formula; symmetry; theory; wavenumber of the lowest-lying optical phonon at the Brillouin zone centre (negative if imaginary) [cm-1]
Au3Y; Pm-3m, cubic; PBEsol; 61.19